glassy InGaZnO4, Ga atom (bonded to 4 O; 3.77 Å from the defect) at an O vacancy holding one H (charge -1; as H on metal; the missing O was bonded to 1 In, 1 Ga and 2 Zn; nearest metals Zn at 1.9 Å, Zn at 2.1 Å, In at 2.7 Å, Ga at 2.7 Å and Zn at 3.1 Å) | LAK on r²SCAN geometries (remark: such values missed their lab check; a learned potential made the glass; metals trap two of the electrons, and in HSE06 such forms are almost never as stable as charge +1) | C_Q(⁷¹Ga) 27.5 MHz